Formula; Symmetry; System; Functional; Result
C30H12O4; P-1; at 6 GPa; HSE06+D3; "first-shell H bond distance (max.) 1.080 Å; relative volume change -19.10 %"
C3H6NSb; #15; at 1 GPa; r2SCAN+D3(BJ); "first-shell H bond distance (max.) 1.087 Å; relative volume change -7.838 %"
C7H8N4S; #4; at 1 GPa; HSE06+D3; "first-shell H bond distance (max.) 1.091 Å; relative volume change -6.266 %"
C10H8N2S; #2; at 3 GPa; r2SCAN+D3(BJ); "first-shell H bond distance (max.) 1.086 Å; relative volume change -13.68 %"
C6H9FO4; P212121; at 6 GPa; r2SCAN+D3(BJ); "first-shell H bond distance (max.) 1.092 Å; relative volume change -18.80 %"
C26H34N4; #2; at 3 GPa; HSE06+D3; "first-shell H bond distance (max.) 1.102 Å; relative volume change -13.85 %"
C28H18N2O2; #14; at 3 GPa; r2SCAN+D3(BJ); "first-shell H bond distance (max.) 1.081 Å; relative volume change -12.63 %"
C6H4ClNO2; #1; -; r2SCAN+D3(BJ); first-shell H bond distance (max.) 1.083 Å